Simulation summary

Crystal; Symmetry; Case; Theory; Result
ZrGexSi1−xO4 (x = 0.75); I4_1/a, #88; randomly mixed alloy; r2SCAN meta-GGA; "average Ge–O nearest-neighbor distance 1.77 angstrom; average Si–O nearest-neighbor distance 1.66 angstrom"
PdxIr1−xF4 (x = 0.25); Fdd2, #43; randomly mixed alloy; r2SCAN meta-GGA; "average Pd–F nearest-neighbor distance 1.98 angstrom; average Ir–F nearest-neighbor distance 1.95 angstrom"
Mo(S1−xTex)2 (x = 0.25); P6_3/mmc, #194; randomly mixed alloy; r2SCAN+rVV10; "average Mo–S nearest-neighbor distance 2.41 angstrom; average Mo–Te nearest-neighbor distance 2.71 angstrom"
Co2FeGa0.5Si0.5; Fm-3m; random alloy; r2SCAN meta-GGA; "average Co–Ga nearest-neighbor distance 2.46 angstrom; average Co–Si nearest-neighbor distance 2.41 angstrom"